Computed values

LC-ωPBE predicts that a Si dangling bond (backed by three Si) near the interface of HfO2 on Si(001) (0.7 Å into the Si from interface 2, the lower (001) face of Si against HfO2, total charge 0, reaction: Si• + NH3 → Si-NH2 + H) (remark: one path at one site in one model; the released atom ends up bonded, not free; not checked against measurements) has an energy of the initial state relative to the neutral dangling bond alone and NH3 in the gas of -0.61 eV and an energy of the final state relative to the neutral dangling bond alone and NH3 in the gas of -0.67 eV. LC-ωPBE gives an As dangling bond (backed by one As, one Ga and one In) near the interface of Al2O3 on As-terminated In0.5Ga0.5As(001) (1.4 Å into the In0.5Ga0.5As from interface 2, the lower As-terminated (001) face of In0.5Ga0.5As against Al2O3, total charge 0, reaction: As• + NH3 → As-NH2 + H) (remark: one path at one site in one model; the bonds that change differ from those named; the released atom ends up bonded, not free; not checked against measurements) an energy of the initial state relative to the neutral dangling bond alone and NH3 in the gas of -0.91 eV and an energy of the transition state relative to the neutral dangling bond alone and NH3 in the gas of 0.03 eV. RPBE gives a C dangling bond on a top-layer C_Si antisite back-bonded to three C atoms near the polar-face SiO2/4H-SiC interface (model 4) (0.9 Å into the 4H-SiC from interface 1, the Si face, (0001), of 4H-SiC against SiO2, total charge 0, reaction: among the atoms of C• + NH3, a step that breaks Si-N and forms C-N) (remark: one path at one site in one model; not checked against measurements) an energy of the initial state relative to the neutral dangling bond alone and NH3 in the gas of 1.14 eV.